First-principles data

- W on Hf's site near the interface of amorphous HfO2 on amorphous InGaZn4O7, 0.6 Å into the amorphous HfO2 from interface 1, at a site bonded to 5 O: HISS (remark: one site in one model; the same calculation in HSE06 missed its lab check) thermodynamic transition level ε(+2/+1) relative to the valence band maximum of amorphous InGaZn4O7 3.25 eV
- O-deficient site (V_O) with added N close to the a-Al2O3/a-InGaZn4O7 interface, 0.2 Å into the amorphous Al2O3 from interface 1: TASK (remark: one site in one model; a metastable level in HSE06; the glass itself may hold the carrier; the defect moves or rebonds away from this site; includes a wider rearrangement of the stack; the same calculation in HSE06 missed its lab check) thermodynamic transition level ε(+4/+3) relative to the valence band maximum of amorphous InGaZn4O7 0.28 eV